Computed values

MgO(001), 8.4 Å thick film by PBEsol => electron affinity 1.64 eV; vs experiment: MgO (Fm-3m): electron affinity = 0.85 eV
In (space group P63/mmc), (0001) surface, 5.5 Å film by r2SCAN+rVV10 => density of states within about 0.2 eV of the Fermi level 0.627 states/eV per atom